Calculated properties

* Cu_4 cluster adsorbed on Ir(111), lowest flat-lying form: r²SCAN+rVV10 shortest Cu-Cu distance in the cluster 2.48 Å, d_min(Ir_surf) 2.47 Å, net Bader charge of the cluster 0.73 e, Hirshfeld net spin population N↑ − N↓ of the cluster 0.0 μB, cluster–support adhesion energy, E_adh (gas-phase cluster fixed in the adsorbed geometry as reference, positive for binding) 9.29 eV
* clean (10-10)-oriented AlN surface, surface Al atom (bonded to 3 N, and to F of the adsorbate; 0.1 Å below the adsorbate-free surface's top heavy atom; one of 2 alike) beside reacted SiF4 (split into F3Si (on Al and N) and F (on Al)), coverage 1.08 per nm²: PBEsol ΔSCF on r²SCAN+rVV10 geometries (remark: its lab check passed, but had no case like this; other products may be lower) ΔBE(Al 2p3/2) vs. the substrate peak 0.85 eV
* HfSiO4 [I41/amd], interstitial C, with the pure elements as reservoirs: HSE06 (remark: a lower state may be missing; not checked against measurements) energy of formation for net charge -2 with the electron chemical potential at the VBM 16.00 eV
* aqueous cleavage of the Si-Si bond of Si(BH3⁻)(SiH3)(OH)-SiH3 (a cluster model of silicon with boron) by OH⁻, 3 further explicit waters, etchant at 1 mol/L, associative path: LC-ωPBE-D3(BJ)/SMD//B3LYP-D4 (remark: this method missed its lab check; in ωB97M-V/SMD it lies below a neighboring minimum, so is no barrier from that side; continuum solvation is poor at so high a charge) G(TS2) − G(separated reactants) for the Si–Si bond-breaking step at 25 °C 82.1 kJ mol⁻¹
* isolated neutral Ti–Ag diatomic system, lowest electronic state found, the interaction energy over the bare nuclei's repulsion: scalar-relativistic r²SCAN (remark: not checked against measurements; r2SCAN's free Ti atom has a configuration that isn't the lowest in CCSD(T)) screening function at r = 1.5 Å 0.00137, screening function at r = 1.6 Å 0.000926, screening function at r = 1.8 Å 0.000351, screening function at r = 2 Å 3.4e-05, screening function at r = 2.2 Å -0.000143, screening function at r = 2.4 Å -0.000239
* interstitial O2 in a-InGaZnO4 (cooling rate 270 K/ps), at a site beside a void where it rests at charge 0 as a triplet O2 molecule, with O bonded to no metal, and O bonded to In at 2.52 Å: r²SCAN (remark: a learned potential made the glass; not checked against measurements, and a related check on crystals missed; one site in one model; in a larger cell the conduction band may take its electrons) U_eff 0.47 eV
* wurtzite BeO [P63mc], P on O's site: r²SCAN number of unpaired electrons per defect of charge +5 0.0, number of unpaired electrons per defect of charge +2 1, number of unpaired electrons per defect of charge +1 0.0, number of unpaired electrons per defect of charge 0 1, number of unpaired electrons per defect of charge -1 0.0, P local moment for q = +2 (PAW sphere) 0.36 μB
* β-Si3N4(0001) surface with 6.0 NH2/nm² and 6.0 NH/nm², reaction N-H* + N-SiH2I* → (N)2SiH2* + HI (later ligand exchange; following N-H* + SiH2I2 → N-SiH2I* + HI; the grafted Si is bonded to one NH of the surface), 1.50 nm² cell: r²SCAN+rVV10 zero-point energy correction to the activation energy 0.03 eV, ZPE(separated products) − ZPE(initial state) -0.14 eV
* gas-phase formation of TiHF3 and SiH3SiH2F from TiF4 and Si2H6 via ligand exchange: transition-state theory with Eckart tunneling on ωB97M-V//ωB97X-D3(BJ) (remark: not checked against measurements) log₁₀ of the rate coefficient in cm³ molecule⁻¹ s⁻¹ at 100 °C in the high-pressure limit -29.0, log₁₀ of the rate coefficient in cm³ molecule⁻¹ s⁻¹ at 200 °C in the high-pressure limit -25.8, log₁₀ of the rate coefficient in cm³ molecule⁻¹ s⁻¹ at 300 °C in the high-pressure limit -23.6, log₁₀ of the rate coefficient in cm³ molecule⁻¹ s⁻¹ at 400 °C in the high-pressure limit -22.1
* the Si-terminated fluorite CoSi2(111) / 11.4 C atoms per nm² / Si-terminated fluorite CoSi2(111) junction, listed from the bottom up, close-packed rows parallel, the two leads aligned: r²SCAN + Landauer transport (remark: this method missed its lab check on sharp joins of pure metals; an idealized interface; a lower structure may exist) Sharvin-corrected specific resistance 2.85 fΩ m², electron reflection coefficient R (mean) 70.2 %, ballistic Landauer conductance per unit area 0.2465 ×10¹⁵ S/m²
* CCHCHCHC(C)CHC adsorbed on the Ru(10-11) surface: rev-vdW-DF2 shortest interfacial C–Ru bond, adsorbate C to surface Ru 2.03 Å, maximum C-C bond length within the adsorbate 1.50 Å
* InP (110) surface, bare before adsorption, with 4.1 × 10¹⁴ H atoms/cm² adsorbed, removal of one surface atom as InH(g), 1.47 nm² cell: HSE06//r²SCAN+rVV10 (remark: not checked against measurements; an upper bound) ΔE_removal at the most favorable site found, with any ligands drawn from the surface 3.80 eV
* Mo_3 on unpassivated Si(100) p(2×2) (buckled-dimer reconstruction), lowest flat-lying form: r²SCAN+rVV10 (remark: an atom lies within the surface; the flat form isn't level) shortest Mo-Mo distance in the cluster 2.24 Å, d_min(Si_surf) 2.51 Å, net Bader charge of the cluster 1.02 e, Hirshfeld net spin population N↑ − N↓ of the cluster 0.2 μB, cluster–support adhesion energy, E_adh (gas-phase cluster fixed in the adsorbed geometry as reference, positive for binding) 9.82 eV
* the reaction Zr(CH3NCH2)* → Zr* + CH3NCH2* on Si-terminated ZrSi2(021) (axes c < a < b): r²SCAN+rVV10//rev-vdW-DF2 (remark: the same calculation in rev-vdW-DF2 missed its lab check) forward activation barrier from the adsorbed reactant 1.18 eV
* orthorhombic CaMgPd [Pnma, #62], r2SCAN structure, axes b < a < c: PBEsol + Boltzmann transport with a constant mean free path (remark: the same calculation in r2SCAN missed its lab check) weak-field ordinary Hall coefficient at 295 K with the magnetic field along the a axis -2.15 ×10⁻¹⁰ m³/C, initial slope dρ_H/dB of the ordinary Hall resistivity for B ∥ b at 295 K (negative if electron-like) -0.155 ×10⁻¹⁰ m³/C, low-field ordinary Hall coeff. (295 K, B ∥ c, n-type negative) -0.972 ×10⁻¹⁰ m³/C, orientationally averaged weak-field ordinary Hall coefficient at 295 K -1.09 ×10⁻¹⁰ m³/C
* amorphous Ga-Zn-O with Ga:Zn = 1:2, Ga atom (bonded to 4 O; 3.57 Å from the defect) at an O vacancy holding two H (charge +2; as one H on metal and a hydroxyl; the missing O was bonded to 1 Ga and 3 Zn; nearest metals Ga at 1.9 Å, Zn at 1.9 Å, Zn at 2.1 Å, Zn at 2.8 Å and Zn at 3.3 Å): HSE06 on r²SCAN geometries (remark: such values missed their lab check; a learned potential made the glass) C_Q (e²qQ/h) of ⁷¹Ga 20.0 MHz